First-principles data

* LiAs3O8 [C2/m, monoclinic]: PBEsol (remark: without LO-TO splitting) highest zone-center phonon 977 cm-1
* Ti-Ta-Ni compound Ti2TaNi [P4/mmm, tetragonal]: MACE-MPA-0 (machine-learned potential) (remark: doubtful: it relaxed to a cell whose proportions differ from the given one's by over 8%; without LO-TO splitting) highest zone-center phonon 229 cm-1
* magnesium cadmium mercury oxide (Mg2CdHg3O6) [C2/m, monoclinic]: PBEsol (remark: without LO-TO splitting) highest zone-center phonon 656 cm-1
* Ag-Sn compound Ag3Sn4 [R-3m, rhombohedral]: PET-OMAD-S (machine-learned potential) (remark: without LO-TO splitting) highest zone-center phonon 155 cm-1
* nickel germanide (Ni7Ge) [P-6m2, hexagonal]: PBEsol (remark: without LO-TO splitting) highest zone-center phonon 304 cm-1
* Mg4In2AsPN8 [Pm, monoclinic]: PET-OMat-S (machine-learned potential) (remark: without LO-TO splitting) highest zone-center phonon 848 cm-1
* Ta-Mo-Co-Al compound TaMoCo3Al3 [Pmm2, orthorhombic]: SevenNet-0 (machine-learned potential) (remark: without LO-TO splitting) highest zone-center phonon 368 cm-1
* magnesium scandium niobium oxide (Mg2ScNbO6) [Fm-3m, cubic]: SevenNet-l3i5 (machine-learned potential) (remark: without LO-TO splitting) highest zone-center phonon 896 cm-1